Task: estimate the MACE-MPA-0 (machine-learned potential) result for monoclinic Ag2In [Cm] (-1.2% (001) biaxial strain).
Answer: ΔE vs. the undeformed cell 1.173 meV per atom and mean in-plane normal stress in the tension-positive convention -0.816 GPa

Task: estimate the GW (G₀W₀@PBE) result for orthorhombic ordered Sn0.5Ge0.5Se [Pmn21].
Answer: theoretical band gap 0.69 eV

Task: estimate the GGA-PBEsol result for monoclinic MnWO4 [P2/c] (+3% (100) biaxial strain).
Answer: magnetization M 0.83 μB/atom

Q: What does GGA-PBE give for marcasite-type RuSb2 [Pnnm] (-1.2% (001) biaxial strain)?
A: The softest optical mode frequency at q = 0 (negative if unstable) is 87.52 cm⁻¹.

Q: What does GGA-PBE give for TaFe6Si6 [P6/mmm] (remark: not the ground state)?
A: The cell volume per atom is 12.2 Å^3/atom.

Q: What does SevenNet-l3i5 (machine-learned potential) give for Zn3SeTe2 [Cmc21] (+1.5% biaxial strain in the (001) plane)?
A: The cell volume per atom is 28.1 Å^3/atom.

Q: What does GGA-PBE give for trigonal ScTaS2 [P-3m1] (+4.5% (11-20) biaxial strain)?
A: The strain perpendicular to the (11-20) plane is -3.146 %.

Task: estimate the GGA-PBE result for rhombohedral AgCuTa2O6 [R32].
Answer: theoretical band gap 0.78 eV

Task: estimate the GGA-PBEsol result for tetragonal WO3 [P4/ncc] (under uniaxial strain of +1.5% in the [110] direction).
Answer: ΔE vs. the undeformed cell 1.424 meV per atom and σ (uniaxial, tension positive) 3.081 GPa

Task: estimate the GGA-PBEsol result for rhombohedral ZrTi2Nb2N5 [R3m].
Answer: ΔEf -1.64 eV/atom

Task: estimate the GFN1-xTB (tight binding) result for hexagonal ordered W0.5Mo0.5S2 [P-6m2] (+3% equibiaxial strain in (0001), other strain components zero) (remark: doubtful: it relaxed to a cell whose proportions differ from the given one's by over 8%).
Answer: electron effective mass 0.78 m_e

Task: estimate the GGA-PBEsol result for trigonal ordered Ge0.5Si0.5C [P3m1] (+2% (0001) biaxial strain).
Answer: ΔE vs. the undeformed cell 14.05 meV per atom and mean in-plane normal stress in the tension-positive convention 9.946 GPa